compound  space group  system  functional  remark  result
Mg$_{5}$Rh$_{6}$Sn  Cmmm, no. 65  (010) surface, thickness t = 6.6 Å  r²SCAN+D3(BJ)  -  work function 4.35 eV
NiCu$_{3}$Al  R3m, no. 160  -  GGA-PBEsol  -  lowest optical phonon at the zone centre (negative if imaginary) 79.74 cm⁻¹
ordered Cu$_{2}$Sn$_{0.5}$Ge$_{0.5}$Te$_{3}$  Cm, no. 8  -  GGA-PBEsol  -  volume 27.0 Å³/atom
Zr2BiO2  I4/mmm  -  r²SCAN  -  lattice constant a 3.763 Å; lattice constant c 11.51 Å
RbNiBr$_{3}$  P6$_{3}$/mmc, no. 194  (11$\bar{2}$0) surface, thickness t = 10.9 Å  HSE  not the ground state  surface energy 0.13 J/m2
Pd$_{2}$Au$_{3}$Cu  C2/m, no. 12  -  GGA-PBEsol  -  density of states within about 0.4 eV of the Fermi level 0.462 states/eV per atom
VCo3Ga2  P4/mmm  (110) surface, 7.6 Å film  AM05  -  work function 4.40 eV
La$_{2}$Co$_{2}$Ge$_{2}$N  C2/m, no. 12  (010) surface, thickness t = 7.9 Å  HSE  doubtful: it includes the strain energy of another functional's geometry  surface energy 1.38 J/m2
HfW$_{3}$N$_{2}$  P4mm, no. 99  O$_{\mathrm{N}}$ defect (next to 4 Hf and 2 W), on 1 of 8 sublattice sites  AM05  -  density of states within about 0.4 eV of the Fermi level 0.339 states/eV per atom
TiRhPtZn  I$\bar{4}$m2, no. 119  -  GGA-PBEsol  -  density of states within about 0.2 eV of the Fermi level 0.351 states/eV per atom; mean Fermi velocity 5.898 10⁵ m/s
LaSc$_{3}$Al$_{8}$  P3m1, no. 156  Hf$_{\mathrm{Sc}}$ defect (next to 12 Al, 1 La and 3 Sc), on 1 of 9 sublattice sites  r²SCAN-L  doubtful: it includes the strain energy of another functional's geometry  substitution energy 0.19 eV
SrRuIrGa$_{2}$  I$\bar{4}$m2, no. 119  (100) surface, thickness t = 6.4 Å  MS1  -  density of states within about 0.2 eV of the Fermi level 0.723 states/eV per atom